formula & functional & remark & distance to the nearest Ti atom (at its lowest site) [Å] & height above the clean surface's outermost atom (at its lowest site) [Å] & magnitude of its Hirshfeld spin moment (at its lowest site) [μB] \\
\hline
lone Mn atom adsorbed on Ti(0001) with both in-plane lattice constants expanded by 3% & PBEsol & functionals disagree on its spin & 2.21 & 1.40 & 0.14 \\